Calculated properties

Compound, Symmetry, System, Theory, Remark, Result
interstitial oxygen in amorphous gallium zinc oxide (Ga:Zn = 1:5), -, averaged across sites, HSE, "a learned potential made the glass; not checked against measurements, and a related check on crystals missed", transition level above valence band (0/-2) 1.39 eV
Ru adatom on free-standing monolayer h-BN, -, -, r²SCAN+rVV10, -, most stable charge with Fermi level in mid gap 0.00 e
isolated system of one neutral cobalt atom and one neutral cesium atom, -, "lowest electronic state found, relative to the separated-atom limit", scalar-relativistic r²SCAN, not checked against measurements; r2SCAN's free Co atom has a configuration that isn't the lowest in CCSD(T), interaction energy (1.6 Å apart) 8.768 eV; interaction energy (1.8 Å apart) 3.065 eV; interaction energy (2 Å apart) 0.588 eV; interaction energy (2.2 Å apart) -0.318 eV; interaction energy (2.4 Å apart) -0.836 eV
perovskite compound KTaO₃, -, "stress-free, space group Pm-3m, pseudocubic axes a ≤ b ≤ c, single domain at 0 K and fixed strain", r²SCAN+rVV10 with its own Born charges and ε∞, this method missed its lab check; the soft mode is very sensitive to the pseudopotentials, static permittivity along a 207; static permittivity along b 217; static permittivity along c 217
Pca2_1 HfO₂ (011) slab in vacuum (8 cation layers), -, "c as polar axis, F⁻ bound to the positive polar surface and F on O sites of the negative one, areal density 2 per 37 Å² each", PBEsol on r²SCAN+rVV10 geometries, not checked against measurements; includes the effect of the field from its faces' net charge; it may have no barrier to the lower form; only metastable, "excess energy per surface area (mean of both faces, relative to the crystal and free HF and H2O at 0 K) 0.750 J/m²; energy relative to the bulk monoclinic (P21/c) phase and free HF and H2O at 0 K 277.4 meV per cation"
HfZrO4, Pc, "La on Hf's site, polar orthorhombic phase, Hf and Zr in alternate (001) planes, charge +2, spin 3/2, about C1 symmetry, nucleus: O with 2 Hf at 2.14 to 2.19 Å, 1 O at 2.29 Å and 1 Zr at 2.31 Å, with the most spin", r²SCAN on HSE06 geometries, "a lower, rearranged state exists; the defect's images may have set the spin's place; in a test radical the isotropic part was over 25% off the all-electron value", isotropic ¹⁷O hyperfine coupling a -28.7 MHz; axial ¹⁷O hyperfine coupling b (A∥ = a + 2b) -28.8 MHz
unmodified cobalt (0001), -, "ordered monolayer of the amine C8H19N (R-NH2 → RNH2*, R = octyl), packing density 4.76 molecules/nm², 1 per supercell", r²SCAN+rVV10 on rev-vdW-DF2 geometries, this kind of calculation missed its lab check; such changes were mostly too negative, change in work function on coating -3.10 eV
gas-phase reaction SiI(CH3)3 → Si(CH2)(CH3)2 + HI, -, -, CCSD(T)//PBE0-D3(BJ), not checked against measurements, reaction enthalpy at 298 K 306.6 kJ/mol
ordered Ga₀.₁₂₅Al₀.₈₇₅N, "Cm, monoclinic", "Hf atom occupying an Al lattice site (Hf_Al), ordered alloy, 4-fold N-coordinated 4b site, mean host bond length 1.89 Å, optimal growth conditions for incorporation on this site, μ(Hf) = -2.63 eV and μ(Al) = -1.96 eV with respect to the elements", r²SCAN with HSE06 band edges, not checked against measurements, formation energy with Fermi level at valence band top (charge +1) -1.48 eV; formation energy with Fermi level at valence band top (charge -1) 8.86 eV; formation energy with Fermi level at valence band top (charge -2) 13.91 eV; formation energy with Fermi level in mid gap 1.13 eV
(404̄5) twin boundary of TaN with the WC structure, -, -, r²SCAN + Landauer transport, "this method missed its lab check on pure metals' clean boundaries; a lower structure may exist; sensitive to the cell, as the crystal has few channels", specific resistance 67.4 fΩ m²; mean electron reflection probability 66.4 %; Landauer conductance per area 0.009841 ×10¹⁵ S/m²
bare CoSi₂(111) with Si-Co-Si trilayer termination, -, "etch step CCl4(g) → CCl3 (near the surface, with no covalent bond to it) + Cl (on 1 Co and 1 Si) (CCl4 breaking its C-Cl bond), surface unit cell of 1.10 nm²", transition-state theory on RPBE//r²SCAN+rVV10, not checked against measurements; the path was followed in a higher electronic state, "log10 of the rate of crossing the barrier in s⁻¹ (from the gas at 1 Torr, per free site, 25 °C) -8.7; log10 of the rate of crossing the barrier in s⁻¹ (from the gas at 1 Torr, per free site, 250 °C) -4.1; log10 of the rate of crossing the barrier in s⁻¹ (from the gas at 1 Torr, per free site, 600 °C) -1.5"
nitrogen substituting for oxygen in amorphous gallium zinc oxide with Ga:Zn = 1:1, -, "3-fold O site, pre-defect bonds to Ga of 1.88/1.88/1.97 Å", HSE06 (relaxed in HSE06), "a learned potential made the glass; not checked against measurements, and a related check on crystals missed; one site in one model", effective correlation energy U 0.36 eV
gaseous isoprene, -, "name: 2-methyl-1,3-butadiene", ωB97M-V//ωB97X-D3(BJ), -, C 2p share of the orbital emptied by vertical ionization 96 %; root-mean-square radius of the orbital emptied by vertical ionization 1.9 Å
Al(110) + 26.7 O/nm² (adsorbed on the bare surface), -, "reaction H2O(g) → O(surface) + H2(g), surface unit cell of 0.90 nm²", rev-vdW-DF2//r²SCAN+rVV10, "r2SCAN+rVV10 missed its lab check; a rebuilt layer, which a real surface needn't reach", mean reaction energy (from zero up to this coverage) -2.55 eV
metal-ferroelectric-metal stack of (001)-oriented P4mm KNbO₃ and Ag(001) electrodes at zero bias, -, "17 cation planes thick, ending in KO, fcc Ag strained to fit the film, abrupt single-domain model, planes counted from the interface that the polarization points away from", r²SCAN+rVV10, not checked against measurements, out-of-plane polar cation-anion offset in cation plane 7 0.04 Å; out-of-plane polar cation-anion offset in cation plane 8 0.09 Å; out-of-plane polar cation-anion offset in cation plane 9 0.04 Å; out-of-plane polar cation-anion offset in cation plane 10 0.09 Å; out-of-plane polar cation-anion offset in cation plane 11 0.04 Å; out-of-plane polar cation-anion offset in cation plane 12 0.09 Å
isolated system of one neutral hydrogen atom and one neutral lutetium atom, -, "lowest electronic state found, head-on collision, vs. center-of-mass energy", scalar-relativistic MP2, not checked against measurements, distance of closest approach (at 1000 eV) 0.2205 Å; distance of closest approach (at 3000 eV) 0.1266 Å
the gas-phase reaction Al(NHtBu)3 → Al(NHtBu)2 + NHtBu, -, -, a collision-limit estimate on CCSD(T)//PBE0-D3(BJ), not checked against measurements, log10 of an upper bound on the high-pressure rate constant in s⁻¹ (200 °C) -24.4; log10 of an upper bound on the high-pressure rate constant in s⁻¹ (300 °C) -16.4; log10 of an upper bound on the high-pressure rate constant in s⁻¹ (400 °C) -10.8
bare AlN(101̄0) surface, -, "N atom (in C2H6N; bonded to 2 C, and to Al of the surface) of the adsorbed product of the step Hf(NMe2)4 → Hf(NMe2)3* + NMe2*, coverage 1.08 × 10¹⁴ cm⁻²", HSE06 ΔSCF on r²SCAN+rVV10 geometries, "its lab check passed, but had no case like this; the product may have lower forms", "core-level N 1s binding energy (from the vacuum level of the adsorbate-free surface, calibrated to one measured line) 402.72 eV; core-level N 1s binding-energy shift (relative to the substrate's own line) 1.60 eV"
4H-Ag, P63/mmc, "averaged over orientations, single crystal with fully diffuse surfaces", r²SCAN + a Boltzmann size-effect model, not checked against measurements, square-wire resistivity at 295 K (5 nm wide) 18.5 μΩ cm; square-wire resistivity at 295 K (10 nm wide) 10.3 μΩ cm; square-wire resistivity at 295 K (20 nm wide) 6.10 μΩ cm; square-wire resistivity at 295 K (50 nm wide) 3.54 μΩ cm
isolated system of one neutral xenon atom and one neutral thallium atom, -, "lowest state found, positive when the dipole vector (− to +) points toward Tl", scalar-relativistic r²SCAN, -, dipole moment (1.5 Å apart) -4.08 D; dipole moment (1.6 Å apart) -4.19 D; dipole moment (1.8 Å apart) -4.24 D; dipole moment (2 Å apart) -4.03 D; dipole moment (2.2 Å apart) -3.60 D; dipole moment (2.4 Å apart) -3.06 D
"amorphous oxide of indium, gallium and zinc, metal atomic ratio 2:1:1", -, -, G0W0@r²SCAN, a learned potential made the glass; larger cells give narrower gaps, calculated gap with tail states 2.69 eV
"cubic SiC (3C, F-43m) doped with 7.6×10²⁰ cm⁻³ Bi (1.56% of the Si sites)", -, "periodic charge-neutral doping, pristine r2SCAN lattice constants, SOC not included", LAK on r²SCAN geometries, not checked against measurements, shift of the valence band edge on doping (aligned at the host's cores) -0.028 eV; spectral weight kept by the valence band edge 98 %; share of the valence band edge on Bi 0.7 %; shift of the conduction band edge on doping (aligned at the host's cores) -0.042 eV; spectral weight kept by the conduction band edge 99 %; share of the conduction band edge on Bi 2.8 %
bare W(110), -, "C atom (bonded to 3 F and C; C-F 1.33 to 1.39 Å, C-C 1.50 Å) of intact adsorbed hexafluoroacetylacetone (enol), coverage 0.88 per nm²", PBEsol ΔSCF on r²SCAN+rVV10 geometries, not checked against measurements, "core-level C 1s binding-energy shift (relative to C bonded to 3 F and C in gaseous Hhfac, 1.34, 1.34, 1.34 and 1.52 Å from its heavy neighbours, after adding the adsorbate-free surface's work function) -2.49 eV"
isolated system of one neutral aluminum atom and one neutral sulfur atom, -, for the lowest-energy unrestricted determinant found, scalar-relativistic r²SCAN, -, net number of unpaired spins (1 Å apart) 1; net number of unpaired spins (1.1 Å apart) 1; net number of unpaired spins (1.2 Å apart) 1; net number of unpaired spins (1.3 Å apart) 1; net number of unpaired spins (1.4 Å apart) 1; net number of unpaired spins (1.5 Å apart) 1